DFT results

monoclinic Th$_{3}$B$_{2}$C$_{3}$ in P2/m (+2% [001] uniaxial strain) was studied in PBEsol, where its average DOS within approximately ±0.2 eV of the Fermi level equals 0.372 states/eV per atom, its strain energy equals 6.324 meV atom⁻¹ and its uniaxial stress (tension positive) equals 6.438 GPa.
Within r²SCAN, monoclinic Ru$_{2}$PtNi in P2/m (at 6 gigapascals) is found to have an average DOS within approximately ±0.2 eV of the Fermi level of 1.420 states/eV per atom and a mean Fermi velocity ⟨v$_{F}$⟩ of 3.222 10⁵ m/s.
hexagonal WP in P$\bar{6}$m2 was studied in LDA, where its average DOS within approximately ±0.2 eV of the Fermi level equals 0.372 states/eV per atom and its mean Fermi velocity ⟨v$_{F}$⟩ equals 6.962 10⁵ m/s.
Within r²SCAN, cubic ordered Hf$_{0.25}$Zr$_{0.75}$N in Pm$\bar{3}$m is found to have an average DOS within approximately ±0.2 eV of the Fermi level of 0.319 states/eV per atom, a shear modulus (VRH average) of 163.2 GPa, a VRH Young's modulus of 407.8 GPa, a c$_{11}$ of 585.5 GPa, a c$_{12}$ of 113.7 GPa and a c$_{44}$ of 127.1 GPa.